DFT results

RPBE predicts that Co solutes at the symmetric Σ11 (113)[1-10] tilt boundary in fcc Cu (solute coverage of 1.18 nm⁻²) (remark: the same calculation in r2SCAN missed its lab check; the solute's site lies off the boundary plane) has a minimum segregation energy over all sites, relative to the most stable bulk Cu site (negative if bound) of 0.01 eV.